Calculated properties

At the GGA-PBEsol level, caesium silver bismuth bromide double perovskite shows a CBM effective mass of 0.28 m_e.
According to MACE-MPA-0+D3(BJ) (machine-learned potential), Sr2CdPBi (Cmc21) has a lowest optical phonon frequency at Γ (imaginary shown as negative) of 39.89 1/cm.
At the r2SCAN+rVV10 level, La2PbI2 (R-3m) (-1% biaxial strain in the (001) plane) shows a direction-averaged hole mass mh (harmonic mean) of 0.628 m_e, a strain energy per atom of 1.469 meV/atom and a mean in-plane stress σ∥ (positive = tensile) of -0.577 GPa.
According to HSE, Rb2BaPb2Te4 (C2/m) has a calculated band gap of 1.30 eV.
According to r²SCAN, SnNb₃C (Cmcm) has a V/N of 16.3 Å³ per atom.
According to B1WC, 18R-ZnS (R3m) (remark: doubtful) has a strong optical absorption onset E_onset at 10 μm⁻¹ of 4.472 eV and a k (589 nm) of 0.000.
At the r²SCAN level, ZrSi5C6 (P-4m2) shows a direction-averaged hole mass mh (harmonic mean) of 0.616 m_e.
At the HLE17 level, Al₃Ga₃P₄N₂ (P3m1) shows a direction-averaged hole mass mh (harmonic mean) of 0.357 m_e.
According to GGA-PBEsol, CuPrO₃ (R3̄c) (shear strain of +3.38% between the [112̄0] and [0001] directions) has a total magnetic moment per atom of 0.30 Bohr magnetons per atom.
At the GGA-PBEsol level, Cd₃Mg₂Se₃Te₂ (R3m) (-3% (101̄0) biaxial strain) (remark: doubtful: the gap is so narrow that the bands may be inverted) shows a CBM effective mass of 0.08 m_e.
According to GW (G₀W₀@r2SCAN), Sc₄SrBaO₈ (F4̄3m) has a calculated band gap of 5.30 eV.
At the DFT-LDA level, SnGe₅S₆ (P2/m) shows a calculated band gap of 0.00 eV.
At the GGA-PBEsol level, Hg₆Mg₂S₅Se₃ (P3m1) shows a heat of formation of -0.46 eV atom⁻¹.
At the r2SCAN+rVV10 level, Pt₂WSe₃Te₃ (Cm) (at a pressure of 4 GPa) shows an electronic DOS in a window of about ±0.2 eV centered on the Fermi energy of 0.588 states/eV per atom.
At the GGA-PBEsol level, VHf₂ (C2/m) shows a lowest optical phonon frequency at Γ (imaginary shown as negative) of 17.23 1/cm.
At the r2SCAN+D3(BJ) level, elemental sulfur (S) (C2/c) (shear strain of +1.5% between the [010] and [001] directions) shows a CBM effective mass of 0.46 m_e.
At the SCAN0 level, SnMg₂S₄ (Fd3̄m) shows a calculated band gap of 2.44 eV. In experiments on SnMg2S4 (orthorhombic, Pnma), the band gap is 2.05 eV (approximate).
According to DFT-LDA, Sb₂Se₂Te (R3̄m) (ε_[0001] = +2%, uniaxial) has a strain energy per atom of 1.294 meV/atom and an axial stress under uniaxial loading (tensile positive) of 0.787 GPa.
At the HSE level, TiMo4Ge3 (I4/mmm) shows an elastic tensor component C33 of 315.4 GPa, an elastic tensor component C44 of 74.33 GPa, a Hill-averaged Poisson ratio of 0.326, a polycrystalline longitudinal elastic wave velocity vl of 5.744 km/s, an isotropic aggregate VS of 2.919 km/s and a θD from the mean sound velocity of 394.1 K.
At the MGGAC level, Sn₃TiSSe₇ (Pm) (-0.8% (001) biaxial strain) shows an optical transition energy (median) of 4.353 eV.
At the r2SCAN-L level, GaSc₂YC (P4/mmm) shows an electronic DOS in a window of about ±0.2 eV centered on the Fermi energy of 0.179 states/eV per atom.
According to DFT-LDA, NiBr3 (R-3c) has an electronic DOS in a window of about ±0.2 eV centered on the Fermi energy of 0.989 states/eV per atom.
At the GGA-PBEsol level, PbAu₅Ge (P4/mmm) shows a ρ of 15.51 g/cm³, an average nearest-neighbour interatomic distance of 2.741 Å, a lattice parameter a of 4.390 Å, a unit-cell parameter c of 7.025 Å and a mean distance between the Au site and its first-shell neighbors of 2.877 Å.
At the r2SCAN-L level, ordered AlI₀.₅Br₀.₅ (C2/m) (remark: doubtful: it includes the strain energy of another functional's geometry) shows a heat of formation of -0.57 eV atom⁻¹.
At the optB88-vdW level, LiSb3O4Br2 (Amm2) (+2% biaxial strain in the (100) plane, other dimensions held) shows a calculated band gap of 1.71 eV.
At the r²SCAN level, Ga2BPAs2 (Imm2) (+3% biaxial strain in the (001) plane) shows a calculated band gap of 0.51 eV.
According to mTASK, TaNaI₆ (C2/m) (-2% (010) biaxial strain) has a calculated minimum direct band gap of 1.869 eV.
At the r²SCAN level, Co4Pt5Cu (P4/mmm) shows a V/N of 13.4 Å³ per atom.
At the DFT-LDA level, KO₄Cl (P4₂/nmc) (remark: doubtful: it includes the strain energy of another functional's geometry) shows a heat of formation of -0.95 eV atom⁻¹. In the lab, KO4Cl (Pnma) shows a formation enthalpy of -433 kJ/mol (298 K).
At the r²SCAN level, CoNiRhRu (Cmm2) (remark: doubtful) shows a V/N of 12.9 Å³ per atom.
According to r2SCAN+rVV10, IrCo₃Li₄Te₈ (R3̄m) has a heat of formation of -0.30 eV atom⁻¹.
At the PBE0-1/3 level, monoclinic indium digermanate (-3.6% (100) biaxial strain) shows a calculated band gap of 5.58 eV. In the lab, unstrained In2Ge2O7 (C2/m) shows a band gap of 4.43 eV.